When monoclinic In4AlAs5 in Cm (ε_biax = +0.75% in the (100) plane) is calculated with HSE, the cell volume per atom is 27 Å³ per atom.